MACE-MPA-0 (machine-learned potential) predicts that B8 aluminum arsenide has an elastic Debye temperature of 347.5 K. In experiments on AlAs (sphalerite, F-43m), the Debye temperature is 417 K.
GFN1-xTB (tight binding) gives ordered Ge0.125Si0.875 in P-4m2 an elastic Debye temperature of 497.3 K.
DFT (PBE) predicts that NaAgCl2 in P4/mmm has an elastic Debye temperature of 206.1 K.
DFT (r2SCAN) gives ordered CdSe0.25Te0.75 in P-4m2 an elastic Debye temperature of 165.7 K.
DFT (PBE) predicts that NaAgTe in P4/nmm has an elastic Debye temperature of 163.9 K.
DFT (LDA) gives AgCu5Cl6 in P3m1 an elastic Debye temperature of 188.2 K.
DFT (PBEsol) gives Y4InN5 in R-3m an elastic Debye temperature of 558.7 K.
DFT (PBE) gives ordered LiTa0.5Nb0.5O3 in R-3 an elastic Debye temperature of 609.5 K.
GFN1-xTB (tight binding) gives ordered Sn0.375Si0.625 in Pmm2 an elastic Debye temperature of 293.6 K.
DFT (PBEsol) predicts that perovskite rubidium manganese fluoride in Pm-3m has an elastic Debye temperature of 357.0 K. Measurements on it find a Debye temperature of 376.7 K (perovskite (cubic), 300 K, from elastic constants, from room-temperature elastic constants, Hill average, ultrasonic pulse).
DFT (r2SCAN) gives AlB2As3 in P3m1 an elastic Debye temperature of 542.6 K.
MACE-MPA-0+D3(BJ) (machine-learned potential) predicts that ordered InP0.2As0.4Sb0.4 in Imm2 has an elastic Debye temperature of 196.4 K.